r²SCAN gives a hexagonal AlCu3Nb2(10-10) slab in P63/mmc, hexagonal (12.8 Å slab) a mean distance to the closest neighbouring atom of 2.504 angstrom, a film thickness (nucleus to nucleus) of 11.46 angstrom and a minimum distance between any two atoms of 2.361 angstrom.

PBEsol gives the (100) facet of tetragonal Fe3Al (triiron aluminide) in I4/mmm, tetragonal (8.0 Å slab) a mean distance to the closest neighbouring atom of 2.393 angstrom, a film thickness (nucleus to nucleus) of 6.330 angstrom and a minimum distance between any two atoms of 2.327 angstrom.

PBEsol predicts that a monoclinic CoPTe(010) slab in P21/c, monoclinic (11.5 Å slab) has a mean distance to the closest neighbouring atom of 2.264 angstrom, a film thickness (nucleus to nucleus) of 10.43 angstrom and a minimum distance between any two atoms of 2.073 angstrom.

r²SCAN predicts that a tetragonal GaPdY2(110) slab in P4/mmm, tetragonal (7.4 Å slab) has a mean distance to the closest neighbouring atom of 2.981 angstrom, a film thickness (nucleus to nucleus) of 5.185 angstrom and a minimum distance between any two atoms of 2.811 angstrom.